DFT results

compound	symmetry	case	theory	remark	result
binding of C$_2$H$_2$N$_3$⁻ to [Cu(C$_2$H$_3$N$_3$)(OH)] in water to give [Cu(C$_2$H$_2$N$_3$)$_2$]⁻ and H$_2$O	-	ligand, in any protonation state: 1,2,4-triazole	LC-ωPBE-D3(BJ)/SMD//B3LYP-D4 with no outer waters	the same calculation in ωB97M-V/SMD missed its lab check; the method's mean absolute error on like measurements is 8.8 log units	log10 of the complex formation constant at 25 °C 10.7
gaseous RuBr(CO)4	-	name: bromotetracarbonylruthenium	ωB97M-V without VV10//ωB97X-D3(BJ)	not checked against measurements	isotropic static electronic polarizability 17.8 Å³
dissociative electron attachment to gas-phase ZrF$_4$(C$_2$H$_4$) producing ZrF$_4$⁻ and C$_2$H$_4$	-	-	PBE0-D3(BJ)//ωB97X-D3(BJ)	not checked against measurements	thermodynamic threshold (T = 0 K) -0.25 eV
Ca/Ti co-substituted wurtzite GaN with cation-site fractions of 8.33% Ca and 8.33% Ti	-	(0001) film, -2% biaxial strain, one Ga$_{40}$Ca$_4$Ti$_4$N$_{48}$ SQS, single-domain	r2SCAN meta-GGA	the same calculation in r2SCAN+rVV10 missed its lab check	piezoelectric strain coefficient d$_{33}$,f of a clamped thin film, normal to the film plane 2.40 pm/V
brookite TiO$_2$ with 1 substitutional Ca_Ti and 1 V_O in 16 formula units	-	lowest in energy of the arrangements tried, cell shape and volume relaxed	DFT-LDA	the same calculation in r2SCAN+rVV10 missed its lab check; the rutile cell can't hold a distortion that may lower it; these methods wrongly put other TiO2 phases below rutile; the brookite cell's phonons weren't tested	ΔE$_{tot}$ w.r.t. the rutile-type phase -54.2 meV per formula unit
Y$_2$Au$_2$In	P4/mbm	r2SCAN-optimized geometry	DFT (PBEsol)	-	areal ballistic conductance for transport normal to the (001) plane 0.623 ×10¹⁵ S/m²; areal ballistic conductance for transport normal to the (100) plane 0.341 ×10¹⁵ S/m²; areal ballistic conductance for transport normal to the (110) plane 0.329 ×10¹⁵ S/m²; areal ballistic conductance for transport normal to the (101) plane 0.610 ×10¹⁵ S/m²; areal ballistic conductance for transport normal to the (111) plane 0.589 ×10¹⁵ S/m²
an isolated pair of neutral S and Kr atoms	-	lowest electronic state found	scalar-relativistic r²SCAN	-	energy of the HOMO with the atoms 0.5 Å apart -3.35 eV; energy of the HOMO with the atoms 0.6 Å apart -4.41 eV; energy of the HOMO with the atoms 0.7 Å apart -4.18 eV; energy of the HOMO with the atoms 0.8 Å apart -3.20 eV; energy of the HOMO with the atoms 0.9 Å apart -3.89 eV; energy of the HOMO with the atoms 1 Å apart -3.97 eV
InGaZnO$_4$ in a low-density amorphous state at 4.75 g/cm³	-	H atom (neighbours Zn at 1.68 Å (which has 3 O), Ga at 1.95 Å (4 O); nearest O at 2.62 and 2.69 Å) at interstitial H (charge 0; as H on metal; nearest metals Zn at 1.7 Å, Ga at 2.0 Å, Zn at 3.3 Å, Zn at 3.7 Å and In at 3.7 Å)	HSE06 on r²SCAN geometries	a learned potential made the glass; the structure isn't a minimum in HSE06; this form is never the stable one in HSE06	s-projected atomic spin population (PAW sphere) 0.160 electrons
OH- and NH-terminated β-Si$_3$N$_4$(0001) (6.0 OH/nm², 6.0 NH/nm²)	-	reaction O-H* + Hf(OtBu)4 → O-Hf(OtBu)3* + tBuOH (Hf(OtBu)4 = tetrakis(tert-butoxo)hafnium), A = 1.50 nm² per cell	r²SCAN+rVV10	the slab has a lower form	newly formed Hf-O bond length in the product 1.98 Å
Cl-terminated Si(100)-(2×1), one Cl per surface dimer atom	-	reaction Ru(dmbd)(CO)3 → Ru(dmbd)(CO)2* + CO (Ru(dmbd)(CO)3 = tricarbonyl(2,3-dimethylbutadiene)ruthenium), A = 1.18 nm², P = 10 Pa	transition-state theory on optB88-vdW//r²SCAN+rVV10	r2SCAN+rVV10 missed its lab check on sticking probabilities; the saddle may be that of another motion	common logarithm of the net per-site reaction rate in s⁻¹ at 150 °C, competition from other reactions ignored -12.9; common logarithm of the net per-site reaction rate in s⁻¹ at 250 °C, competition from other reactions ignored -10.4; common logarithm of the net per-site reaction rate in s⁻¹ at 350 °C, competition from other reactions ignored -8.7; common logarithm of the net per-site reaction rate in s⁻¹ at 450 °C, competition from other reactions ignored -7.4
α-cristobalite SiO$_2$ cut along the (101) plane and hydroxylated to 4.9 Q³ Si–OH groups per nm²	-	etch step (*O)SiF3 + H2S(g) → *OH + SiF3(SH)(g) (H2S breaking the last Si-O back bond; once the site has reacted with 2 HF), simulation cell of 1.63 nm²	HSE06-D3(BJ)//r²SCAN+rVV10 with a ωB97M-V cluster correction	r2SCAN+rVV10 missed its lab check on barriers	activation energy E$_a$ with respect to the adsorbed reactant state 2.06 eV; ΔE$_{TS}$ vs. isolated reactants 1.57 eV; backward barrier from the surface-bound products 1.29 eV
aqueous Si-N bond rupture in the Si(NHSiH$_3$)(OSiH$_3$)(OH)-NHSiH$_3$ cluster model of Si oxynitride with HF$_2$⁻ as the etching species	-	associative pathway, 3 additional explicit waters, etchant concentration 1 mol/L	ωB97M-V/SMD//B3LYP-D4	this method missed its lab check; the change with temperature is unreliable; ωB97M-V's Si-N barriers are far below those from measured etch rates	Δ‡G at 80 °C (greatest increase from the reactants or any preceding local minimum) 54.1 kJ/mol; log10 k (Eyring, per bond, k in s⁻¹, 80 °C, 1 M etchant) 4.9